Calculated properties

At the r2SCAN level, C3Nb2Ti (Immm, no. 71) (spin-orbit: if heavy) shows a logarithmic moment ω_log of the Eliashberg spectral function at the r2SCAN level, after any spin-orbit correction of 33.6 meV, an intrinsic London penetration depth from r²SCAN, with any correction for spin-orbit coupling of 41 nm, a coherence length ξ of the defect-free superconductor from r2SCAN, with any correction for spin-orbit interaction of 80 nm, a r2SCAN Fermi-surface spread of the superconducting gap Δ_k, including any spin-orbit correction of 35 % and a product λ⟨ω²⟩ of EPC constant and mean square phonon frequency in r2SCAN, with any SOC correction of 1323 meV².
At the r2SCAN level, GaGeNi (F-43m, no. 216) (spin-orbit: if heavy) shows a logarithmic moment ω_log of the Eliashberg spectral function at the r2SCAN level, after any spin-orbit correction of 15.4 meV, an intrinsic London penetration depth from r²SCAN, with any correction for spin-orbit coupling of 32 nm, a coherence length ξ of the defect-free superconductor from r2SCAN, with any correction for spin-orbit interaction of 1274 nm and a product λ⟨ω²⟩ of EPC constant and mean square phonon frequency in r2SCAN, with any SOC correction of 158 meV².
At the r2SCAN level, PS2 (P-3m1, no. 164) (spin-orbit: if heavy) shows a logarithmic moment ω_log of the Eliashberg spectral function at the r2SCAN level, after any spin-orbit correction of 19.0 meV, an intrinsic London penetration depth from r²SCAN, with any correction for spin-orbit coupling of 60 nm, a coherence length ξ of the defect-free superconductor from r2SCAN, with any correction for spin-orbit interaction of 37 nm, a r2SCAN Fermi-surface spread of the superconducting gap Δ_k, including any spin-orbit correction of 83 % and a product λ⟨ω²⟩ of EPC constant and mean square phonon frequency in r2SCAN, with any SOC correction of 483 meV².
At the r2SCAN level, B3V (C2/m, no. 12) (spin-orbit: if heavy) shows a logarithmic moment ω_log of the Eliashberg spectral function at the r2SCAN level, after any spin-orbit correction of 54.1 meV and a product λ⟨ω²⟩ of EPC constant and mean square phonon frequency in r2SCAN, with any SOC correction of 880 meV².